Q: What does WC give for hexagonal La₂O₃ (+3.6% shear deformation between [0001] and [11-20])?
A: The calculated direct band gap is 3.862 eV.
In the lab, La2O3 (C-form, Ia-3) shows an optical gap of 5.6 eV (film, onset of strong absorption, UV absorption edge).

Q: What does HSE06 give for YGaO2S (P4mm)?
A: The calculated direct band gap is 3.258 eV, the polycrystalline shear modulus in the Voigt-Reuss-Hill approximation is 60.19 GPa, the VRH Young's modulus is 154.1 GPa, the elastic stiffness constant C11 is 214.0 GPa, the elastic stiffness constant C12 is 108.2 GPa and the elastic stiffness constant C13 is 57.83 GPa.

Task: estimate the HSE06 result for Zn₂Au₂CaBa (#164).
Answer: bulk modulus B_0 43 GPa

Task: estimate the PBEsol result for CdAs₂PbO₆ (#146).
Answer: lowest Γ-point phonon frequency excluding acoustic modes (imaginary reported as negative) 58.48 cm⁻¹, average ε_∞ 4.849 and direction-averaged n(0) 2.202

Task: estimate the LDA result for Cu₅W (#155) (remark: doubtful: the cells may be in different spin or electronic states, so their differences needn't come from the stated change).
Answer: electronic density of states near the Fermi level (within about 0.2 eV) 0.925 states/eV per atom

Q: What does r²SCAN+rVV10 give for Sn₃GeTe₄ (#156)?
A: The volume is 34 Å3/atom.

Q: What does CAM-B3LYP+SOC give for InLiSe₂ (#122) (at the lattice parameters of LiGaSe₂)?
A: The calculated direct band gap is 5.234 eV.
Measurements on unstrained InLiSe2 (Pna21) find a band gap of 2.86 eV.

Task: estimate the PBEsol result for Nb2Ru3Al (Cmmm).
Answer: lowest Γ-point phonon frequency excluding acoustic modes (imaginary reported as negative) 103.6 cm⁻¹

Task: estimate the rVV10 result for HfPtNiSi2 (I-4m2).
Answer: volume 15 Å3/atom

Q: What does MS0 give for Nb₃TaN₄ (#8) (remark: doubtful: it includes the strain energy of another functional's geometry)?
A: The formation energy from the elements is -1.1 eV per atom.

Task: estimate the PBEsol result for Ga₃PAs₂ (#44).
Answer: polycrystalline transverse sound velocity 3.061 km s⁻¹ and θ_D from elastic constants 361.9 K

Task: estimate the HSE06 result for Al₂Sr₃Se₆ (#139) (remark: doubtful: it includes the strain energy of another functional's geometry).
Answer: formation energy from the elements -1.5 eV per atom

Task: estimate the r2SCAN result for RhAsSe (P213).
Answer: volume 18 Å3/atom

Task: estimate the PBEsol result for Mo₂VTa (#65).
Answer: bulk modulus B_0 242 GPa

Q: What does HSE06 give for TiGeTe (P4/nmm)?
A: The elastic stiffness constant C44 is 73.75 GPa, the Poisson's ratio (Hill) is 0.208, the speed of sound (longitudinal, polycrystalline) is 5.259 km s⁻¹, the polycrystalline transverse sound velocity is 3.192 km s⁻¹ and the θ_D from elastic constants is 393.3 K.

Task: estimate the r2SCAN result for Ga₂InSb₃ (#25).
Answer: volume 31 Å3/atom